PBEsol (partly with r2SCAN force constants) + T-matrix and Boltzmann transport run on zinc-blende GaAs, O substituting for As (O_As), charge state +1, free-carrier scattering neglected (remark: the same calculation in r2SCAN missed its lab check on dopants that give free carriers; the defect's scattering is probably a little low) finished: κ_lat(300 K) at a defect concentration of 1×10¹⁷ cm⁻³ = 35.8 W m⁻¹ K⁻¹, phonon thermal conductivity at 300 K and a defect density of 1 × 10¹⁸ cm⁻³ = 35.0 W m⁻¹ K⁻¹, lattice thermal conductivity at 300 K for a defect concentration of 1 × 10¹⁹ cm⁻³ = 30.0 W m⁻¹ K⁻¹, κ_L at 300 K with 1 × 10²⁰ defects/cm³ = 17.4 W m⁻¹ K⁻¹, phononic thermal conductivity at 300 K with 1 × 10²¹ defects per cubic centimetre = 6.75 W m⁻¹ K⁻¹
HSE06 (partly with r2SCAN force constants) + T-matrix and Boltzmann transport run on alpha-Al2O3 (space group #167), Sb substituting for Al (Sb_Al), N_defect = 1E+20 cm-3, zero defect charge (remark: the same calculation in r2SCAN missed its lab check; may not be converged in the phonon mesh) finished: κ_L (⊥ c, 300 K) = 25.2 W m⁻¹ K⁻¹, κ_ph(300 K) along c = 26.0 W m⁻¹ K⁻¹
PBEsol (partly with r2SCAN force constants) + T-matrix and Boltzmann transport run on cubic diamond (C), Mn interstitial (Mn_i), charge state +1, free-carrier scattering neglected (remark: the same calculation in r2SCAN missed its lab check on dopants that give free carriers; from a small supercell, whose images affect the defect strongly; rough, as a distortion around the defect is nearly unstable) finished: κ_lat(300 K) at a defect concentration of 1×10¹⁷ cm⁻³ = 2270 W m⁻¹ K⁻¹, phonon thermal conductivity at 300 K and a defect density of 1 × 10¹⁸ cm⁻³ = 2000 W m⁻¹ K⁻¹, lattice thermal conductivity at 300 K for a defect concentration of 1 × 10¹⁹ cm⁻³ = 1120 W m⁻¹ K⁻¹, κ_L at 300 K with 1 × 10²⁰ defects/cm³ = 329 W m⁻¹ K⁻¹
PBEsol (partly with r2SCAN force constants) + T-matrix and Boltzmann transport run on c-BN, boron-site copper, charge state -2, free-carrier scattering neglected, defect concentration 1 × 10²⁰ cm⁻³ (remark: the same calculation in r2SCAN missed its lab check on dopants that give free carriers; from a small supercell, whose images affect the defect strongly) finished: lattice thermal conductivity at 300 K with defect scattering from the mass difference only = 376 W m⁻¹ K⁻¹
r2SCAN + T-matrix and Boltzmann transport run on 3C-SiC, Zn substituting for C (Zn_C), defect charge +1, spin moment 3 μ_B, phonon-electron scattering not included (remark: this method missed its lab check on dopants that give free carriers; the defect's scattering is probably a little low; leaves out scattering by the defect's spin or reorientation; may not be converged in the phonon mesh) finished: κ_lat(300 K) at a defect concentration of 1×10¹⁷ cm⁻³ = 501 W m⁻¹ K⁻¹, phonon thermal conductivity at 300 K and a defect density of 1 × 10¹⁸ cm⁻³ = 476 W m⁻¹ K⁻¹, lattice thermal conductivity at 300 K for a defect concentration of 1 × 10¹⁹ cm⁻³ = 386 W m⁻¹ K⁻¹, κ_L at 300 K with 1 × 10²⁰ defects/cm³ = 213 W m⁻¹ K⁻¹
r2SCAN + T-matrix and Boltzmann transport run on wurtzite AlN (space group #186), Fe interstitial (Fe_i), neutral charge state, spin moment 2 μ_B, defect density 1×10²⁰ cm⁻³, orientationally averaged (remark: this method missed its lab check; leaves out scattering by the defect's spin or reorientation) finished: κ_L (300 K, boundary MFP 20 nm) = 27.2 W m⁻¹ K⁻¹, κ_L (300 K, boundary MFP 100 nm) = 53.9 W m⁻¹ K⁻¹, κ_L (300 K, boundary MFP 1000 nm) = 86.8 W m⁻¹ K⁻¹
PBEsol (partly with r2SCAN force constants) + T-matrix and Boltzmann transport run on zinc-blende BP (space group #216), Li interstitial (Li_i), charge state +1, free-carrier scattering neglected (remark: the same calculation in r2SCAN missed its lab check on dopants that give free carriers) finished: κ_lat(300 K) at a defect concentration of 1×10¹⁷ cm⁻³ = 495 W m⁻¹ K⁻¹, phonon thermal conductivity at 300 K and a defect density of 1 × 10¹⁸ cm⁻³ = 493 W m⁻¹ K⁻¹, lattice thermal conductivity at 300 K for a defect concentration of 1 × 10¹⁹ cm⁻³ = 476 W m⁻¹ K⁻¹, κ_L at 300 K with 1 × 10²⁰ defects/cm³ = 378 W m⁻¹ K⁻¹, phononic thermal conductivity at 300 K with 1 × 10²¹ defects per cubic centimetre = 200 W m⁻¹ K⁻¹
r2SCAN + T-matrix and Boltzmann transport run on bixbyite In2O3, Rh substituting for In (Rh_In), S6 site of the In sublattice, no net charge, 1x10^20 defects per cm^3 (remark: this method missed its lab check) finished: κ_L (300 K, boundary MFP 20 nm) = 3.68 W m⁻¹ K⁻¹, κ_L (300 K, boundary MFP 100 nm) = 6.17 W m⁻¹ K⁻¹, κ_L (300 K, boundary MFP 1000 nm) = 10.4 W m⁻¹ K⁻¹